Computed values

InGaZnO₄ with an amorphous structure, Zn atom (bonded to 4 O; to 5 O without the defect; 2.67 Å from the defect) at an O vacancy (charge +2; the missing O was bonded to 2 In and 1 Zn; nearest metals In at 2.2 Å, Ga at 2.4 Å, Zn at 2.7 Å, Ga at 3.0 Å and In at 3.0 Å) | LAK on r²SCAN geometries (remark: such values missed their lab check; a learned potential made the glass) | ⁶⁷Zn quadrupole coupling C_Q (eQV_zz/h): -23.0 MHz